Calculations on the reaction [CH3O]* + Ru(chd)(CO)3 → [CH3O]Ru(chd)(CO)2* + CO (Ru(chd)(CO)3 = tricarbonyl(1,3-cyclohexadiene)ruthenium) at a full inhibitor layer of trimethoxy(propyl)silane (bound by Si(nPr)(OMe)3 → SiC5H13O2* + CH3O*; 1.7 per nm²), less one molecule per cell, on pristine (100) surface of TiN (1.78 nm² periodic slab model) with r2SCAN+rVV10 (remark: a spectator ligand has slipped on or left its metal) yield a Ru–O distance between the reacting atoms in the transition state of 2.25 angstrom and a Ru–C distance between the reacting atoms in the transition state of 3.34 angstrom.

With transition-state theory on HSE06-D3(BJ)//r2SCAN+rVV10, we obtain for the reaction [C2H6N]* + Ru(EtCp)2 → EtCp* + [C2H6N]Ru(EtCp) (Ru(EtCp)2 = bis(ethylcyclopentadienyl)ruthenium) at a full inhibitor layer of (dimethylamino)trimethylsilane (bound by SiMe3(NMe2) → SiC3H9* + C2H6N*; 0.8 per nm²) on bare amorphous HfO2 (1.19 nm² cell, gas at 10 Pa) (remark: not checked against measurements; an unconfirmed saddle; one patch of a glass that a learned potential made; the separated products may be too high; with estimated vibrations) a log10 of net reaction events per site per second at 150 °C, disregarding competing reactions of -33.0, a log10 of net reaction events per site per second at 250 °C, disregarding competing reactions of -26.2 and a log10 of net reaction events per site per second at 350 °C, disregarding competing reactions of -22.1.